| Crystal | Symmetry | Case | Method | Result |
|---|---|---|---|---|
| MgCdZn3S5 | No. 160 | - | PET-OMat-S+D3(BJ) (machine-learned potential) | lowest optical phonon frequency at Γ (imaginary shown as negative) 32.44 cm⁻¹; mean phonon thermal conductivity κ_ph at a temperature of 300 K 8.223 W/mK; 300 K lattice thermal conductivity (LTC) transverse to the c axis 10.22 W/mK; c-axis lattice thermal conductivity at 300 K 4.235 W/mK; orientation-averaged phonon thermal conductivity at 300 K for isotopically pure material 8.598 W/mK |
| ordered Zn0.5Hg0.5S | No. 156 | - | DFT-LDA | lowest optical phonon frequency at Γ (imaginary shown as negative) 20.64 cm⁻¹ |
| Hf2PtSe3Te3 | Cm | - | r2SCAN+D3(BJ) | lowest optical phonon frequency at Γ (imaginary shown as negative) 37.38 cm⁻¹ |
| ordered ZnS0.8Te0.2 | No. 160 | - | DFT (PBEsol) | lowest optical phonon frequency at Γ (imaginary shown as negative) 35.29 cm⁻¹ |
| BiRhCl6 | No. 5 | on the lattice of BiRhBr6 | HSE06+D3(BJ) | lowest optical phonon frequency at Γ (imaginary shown as negative) -30.21 cm⁻¹ |
| RhCu2Ga | No. 123 | +1% uniaxial strain along [110] | SevenNet-0 (machine-learned potential) | lowest optical phonon frequency at Γ (imaginary shown as negative) 104.9 cm⁻¹ |
| Ba4Cl3FAt4 | I-42m | - | rVV10 | lowest optical phonon frequency at Γ (imaginary shown as negative) 29.32 cm⁻¹ |
| YRu | No. 194 | - | HSE03 | lowest optical phonon frequency at Γ (imaginary shown as negative) 78.72 cm⁻¹ |
| CaLaNS | R3m | - | DFT (PBEsol) | lowest optical phonon frequency at Γ (imaginary shown as negative) 115.8 cm⁻¹; orientationally averaged electronic relative permittivity ε_r,∞ 7.074; mean phonon thermal conductivity κ_ph at a temperature of 300 K 5.339 W/mK; 300 K lattice thermal conductivity (LTC) transverse to the c axis 5.511 W/mK; c-axis lattice thermal conductivity at 300 K 4.995 W/mK; orientation-averaged phonon thermal conductivity at 300 K for isotopically pure material 5.361 W/mK |
| ZnAl2SiN4 | No. 121 | - | PET-MAD-S 1.6 (machine-learned potential) | lowest optical phonon frequency at Γ (imaginary shown as negative) 220.8 cm⁻¹ |
| BeNaAgSiSe4 | No. 82 | - | DFT (PBEsol) | lowest optical phonon frequency at Γ (imaginary shown as negative) 36.79 cm⁻¹; orientationally averaged electronic relative permittivity ε_r,∞ 6.948; long-wavelength refractive index n_∞ averaged over polarisation directions 2.636; extraordinary minus ordinary refractive index -0.149 |
| Nb4Mn | I4/m | - | r2SCAN meta-GGA | lowest optical phonon frequency at Γ (imaginary shown as negative) 152.7 cm⁻¹ |